DFT results

1. GaS, sheet, two layers, turned 180°, S over S: HSE06@PBE calculated min. direct gap 3.309 eV
2. InS, sheet, two layers, turned 180°, S over S: optB88-vdW ionisation energy 6.50 eV
3. Sc2TaNbAuAg (space group Cm), 2 + 2 superlattice: PBEsol (remark: doubtful: it includes the strain energy of another functional's geometry) E_f -0.10 eV atom⁻¹
4. SnZnSe2, two-dimensional crystal, bilayer, 0° twist, Se at the hollow site: HSE03 (remark: doubtful) ionisation energy 6.60 eV
5. PtSeTe, two-dimensional crystal, bilayer, 0° twist, Te atop Se: HSEsol (remark: doubtful) ionisation energy 5.93 eV
6. SnS2, sheet, two layers, turned 180°, S over a deeper S: LDA EA 5.59 eV
7. stishovite (silica) (space group P42/mnm): PBE calculated density 4.128 g/cm^3, mean NN distance 1.774 Å, length of lattice vector a 4.238 Å, cell parameter along the c axis 2.691 Å, avg. distance from Si to its 6 NNs 1.796 Å; vs measured: density = 4.3 g/cm³ (stishovite, approximate), a = 4.18, c = 2.66 Å (stishovite, 298 K)
8. WMoSe2S2 (space group P-6m2), 4/4 superlattice: PBE+D3(BJ) atomic volume 18.5 A^3/atom
9. LiAg (space group P-3m1), 3/3 superlattice: PBEsol ρλ figure of merit for c-axis transport 15.05 10⁻¹⁶ Ω m²
10. Zr2CN (space group P-6m2), 4/4 superlattice: PET-OMAD-S (machine-learned potential) atomic volume 12.2 A^3/atom
11. rhombohedral molybdenum disulfide: vdW-DF-cx calculated electronic band gap 0.73 eV
12. RuRhNi2 (space group P3m1): PBEsol calculated density 11.03 g/cm^3, mean NN distance 2.488 Å, length of lattice vector a 2.626 Å, cell parameter along the c axis 8.106 Å, avg. distance from Ni to its 12 NNs 2.557 Å
13. ScInN2 (space group P3m1), 1/1 superlattice: LDA (VWN) (remark: doubtful) reciprocal of the direction-averaged inverse hole effective mass 0.609 m₀
14. CoNiGeSi (space group Pm): PET-OMat-S (machine-learned potential) Debye temperature from elastic constants 442.1 K
15. CrSe2 (chromium diselenide), two-dimensional crystal, 180°-twisted bilayer, Se-on-Se stacking: rVV10 magnetic moment per atom 0.71 Bohr magnetons per atom
16. Mn2CuCoGe2 (space group P-6m2): PBEsol magnetic moment per atom 0.97 Bohr magnetons per atom